DFT results

Calculations on BaPdInGa [R3m, no. 160] with N12 (remark: without LO-TO splitting) yield a top optical phonon of 174 cm⁻¹. Calculations on HfVPd2Si4 [P4/mmm, no. 123] with PBEsol (remark: without LO-TO splitting) yield a top optical phonon of 350 cm⁻¹. With PBEsol, we obtain for BaAgAuF6 [C2, no. 5] (remark: without LO-TO splitting) a top optical phonon of 589 cm⁻¹. Calculations on In2GaAsSb2 [Imm2, no. 44] with PET-MAD-S 1.6 (machine-learned potential) (remark: without LO-TO splitting) yield a top optical phonon of 224 cm⁻¹.